Computed values

1. Si dangling bond backed by two O and one Si near the SiO2/Si(111) interface, 1.4 Å into the amorphous SiO2 from interface 1, total charge 0, reaction: Si• + HCl → Si-Cl + H: r2SCAN + transition-state theory with a kT/h prefactor (remark: one path at one site in one model; the released atom ends up bonded, not free; more than one step, with one saddle converged; not checked against measurements) zero-point-corrected log10 of the reverse reaction rate in s⁻¹ at 125 °C -4.0, zero-point-corrected log10 of the reverse reaction rate in s⁻¹ at 400 °C 3.2
2. N dangling bond (backed by two Si) near the interface of Si3N4 on Si(001), 1.6 Å into the amorphous Si3N4 from interface 1, total charge 0, reaction: N-H → bare N + H in a nearby bond: HSE06 + transition-state theory with a kT/h prefactor (remark: one path at one site in one model; the bonds that change differ from those named; the products have a lower arrangement; not checked against measurements) zero-point-corrected log10 of the reverse reaction rate in s⁻¹ at 125 °C 6.1, zero-point-corrected log10 of the reverse reaction rate in s⁻¹ at 400 °C 9.1
3. V_O defect in the vicinity of the interface between HfO2 and the Ga-terminated (001) surface of GaAs, 0.1 Å into the GaAs from interface 1, the upper cation-terminated (001) face of GaAs against HfO2, total charge 0, reaction: the O vacancy + H2 → 2 H on its cations: r2SCAN+rVV10 + transition-state theory with a kT/h prefactor (remark: one path at one site in one model; the products have a lower arrangement; not checked against measurements) zero-point-corrected log10 of the reverse reaction rate in s⁻¹ at 125 °C -0.4, zero-point-corrected log10 of the reverse reaction rate in s⁻¹ at 400 °C 5.3
4. silicon dangling bond with back bonds to two oxygen atoms and one silicon atom near the interface of SiO2 with Si0.75Ge0.25(110) strained to match the silicon lattice, 1.4 Å into the amorphous SiO2 from interface 1, total charge 0, reaction: Si• + H2S → Si-SH + H: r2SCAN + transition-state theory with a kT/h prefactor (remark: one path at one site in one model; the bonds that change differ from those named; the released atom ends up bonded, not free; may include a change elsewhere in the stack; not checked against measurements) zero-point-corrected log10 of the reverse reaction rate in s⁻¹ at 125 °C -5.4, zero-point-corrected log10 of the reverse reaction rate in s⁻¹ at 400 °C 2.3
5. V_O near the a-SiO2/1L-MoS2 interface, 3.2 Å into the amorphous SiO2 from interface 1, total charge +1, reaction: Si-H-Si → Si-Si + H on a nearby anion: HISS + transition-state theory with a kT/h prefactor (remark: one path at one site in one model; the products have a lower arrangement; not checked against measurements) zero-point-corrected log10 of the reverse reaction rate in s⁻¹ at 125 °C -10.6, zero-point-corrected log10 of the reverse reaction rate in s⁻¹ at 400 °C -0.7
6. a Si dangling bond (backed by three O) near the interface of SiO2 on Si0.5Ge0.5(001) strained to Si, 3.6 Å into the amorphous SiO2 from interface 2, total charge 0, reaction: Si-H + H2O → Si-OH + H2: HSE06 + transition-state theory with a kT/h prefactor (remark: one path at one site in one model; an end point may not be fully relaxed; the products have a lower arrangement; not checked against measurements) zero-point-corrected log10 of the reverse reaction rate in s⁻¹ at 125 °C -11.7, zero-point-corrected log10 of the reverse reaction rate in s⁻¹ at 400 °C -1.4